Computed values

Q: What does HSE06@PBE give for BaCl$_{6}$Sr$_{2}$ in P$\bar{6}$ (-3% biaxial strain in the (0001) plane)?
A: The calculated smallest direct gap is 6.162 eV.